* Hg2STe (space group R3m), Bi substituting for Te, 1 in 7: LDA (remark: doubtful: it includes the strain energy of another functional's geometry) ΔE_sub 1.07 eV
* Al6PAs4Sb (space group P3m1, No. 156), S substituting for As (SAs) (site 3 of 4), 1 in every 16 substituted: LDA (remark: doubtful: it includes the strain energy of another functional's geometry) ΔE_sub -0.14 eV
* Se (space group P3121, No. 152), substitutional S dopant (SSe), 1 in every 27 substituted: PBEsol (remark: doubtful) ΔE_sub 0.13 eV
* α-Ti3AlC2, Hf substituting for Ti (HfTi) (3-fold site), 1 in every 24 substituted: PBEsol ΔE_sub 0.27 eV
* Ti2Cu (space group I4/mmm), Hf substituting for Ti, 1 in 18: PBEsol ΔE_sub 0.07 eV
* TiSnS4 (space group P3m1, No. 156), Bi substituting for Sn (BiSn), 1 in every 4 substituted: PBE+D3(BJ) ΔE_sub 1.56 eV
* InGaMgO4 (space group R3m, No. 160), Sn substituting for In (SnIn), 1 in every 4 substituted: PET-OMat-S+D3(BJ) (machine-learned potential) ΔE_sub 0.77 eV
* Ge (space group P-3m1, No. 164), substitutional In dopant (InGe), -2% (0001) epitaxial strain, dopant fraction 1/36: PBEsol (remark: doubtful: it includes the strain energy of another functional's geometry) ΔE_sub 0.62 eV
* YSc2AlN4 (space group Pmmm), C substituting for N (next to 2 Al and 4 Sc), 1 in 16: SevenNet-0 (machine-learned potential) ΔE_sub 3.18 eV
* In2NP (space group P3m1), O substituting for N, 1 in 9: PBE (remark: doubtful) ΔE_sub -2.59 eV
* Hf2SeTe3 (space group P3m1), Bi substituting for Te (site 3 of 3), 1 in 12: PET-MAD-S 1.6 (machine-learned potential) (remark: doubtful: it includes the strain energy of another functional's geometry) ΔE_sub 1.45 eV
* BeGeAs2 (space group R3m, No. 160), Ga substituting for Be (GaBe), 1 in every 7 substituted: PET-MAD-S 1.6 (machine-learned potential) ΔE_sub -0.15 eV
* monoclinic Ga2S3 (space group Cc, No. 9), Cl substituting for S (ClS) (site 3 of 3), 1 in every 18 substituted: PBE+D3(BJ) (remark: doubtful: it includes the strain energy of another functional's geometry) ΔE_sub 0.69 eV
* ordered Ge1.5Si1.5N4 (space group C2, No. 5), B substituting for Ge (BGe) (site 1 of 2), 1 in every 6 substituted: WC (remark: doubtful: it includes the strain energy of another functional's geometry) ΔE_sub -0.23 eV
* ordered Ga0.5Al0.5N (space group Pmc21, No. 26), Ge substituting for Al (GeAl), 1 in every 8 substituted: PBEsol (remark: doubtful: it includes the strain energy of another functional's geometry) ΔE_sub 4.10 eV
* LiPtGa2 (space group Fm-3m, No. 225), Sn substituting for Ga (SnGa), 1 in every 16 substituted: SCAN (remark: doubtful: it includes the strain energy of another functional's geometry) ΔE_sub 0.75 eV